r2SCAN gives orthorhombic NbO2F (Imma) a theoretical density of 3.93 g/cm^3, a formation energy with respect to competing phases of 41 meV atom⁻¹ and a cohesive energy of 6.31 eV/atom. Experimentally, NbO2F (cubic, Pm-3m) has a density of 4 g/cm³ (298 K).
r2SCAN predicts that tetragonal Ti3Ir8Ga(111) surface (P4/mmm) has a γ_surf of 2.85 J m⁻².
r2SCAN+rVV10 predicts that monoclinic P2Se3 (C2/c) (no spin) has a calculated direct band gap of 1.43 eV.
r2SCAN predicts that orthorhombic YAgIn (Imm2) (no spin) has a volume per atom of 23.6 Å3/atom.
r2SCAN gives tetragonal Zn3MoO6 (P-421m) a theoretical density of 5.64 g/cm^3, a formation energy with respect to competing phases of 56 meV atom⁻¹ and a cohesive energy of 4.50 eV/atom.
r2SCAN gives triclinic Cu2RuWO6 (P1) a volume per atom of 10.9 Å3/atom.
HSE06 predicts that hexagonal LiNbMoB6 (P63/mmc) has a calculated band-gap energy of 0.00 eV.
r2SCAN+U predicts that monoclinic BaYNiO4 (P21/c) has a volume per atom of 14.8 Å3/atom.